{"compound": "ScB3O6", "space_group": "C2", "method": "r²SCAN", "theoretical density [g/cc]": 2.51, "energy above the convex hull of competing phases [meV atom⁻¹]": 42, "E_coh per atom [eV per atom]": 6.84}